[PBEsol] Sn3CuO4, atomically thin sheet (remark: doubtful): WF = 4.59 eV